Computed values

Sc<sub>2</sub>SiS (#63), neutral Si interstitial (Si<sub>i</sub>), 32-atom cell
functional: r²SCAN
displacement d<sub>max</sub> of the most displaced host atom: 0.979 Å

VWRh6 (P-6m2), neutral C interstitial, 24-atom cell
functional: r²SCAN
displacement d<sub>max</sub> of the most displaced host atom: 0.143 Å

YBiO<sub>2</sub>F<sub>2</sub> (#115), neutral O interstitial (O<sub>i</sub>), 24-atom cell
functional: HSE
displacement d<sub>max</sub> of the most displaced host atom: 0.289 Å

CrNi7 (Fm-3m), neutral C interstitial, 32-atom cell
functional: GGA-PBEsol
displacement d<sub>max</sub> of the most displaced host atom: 0.136 Å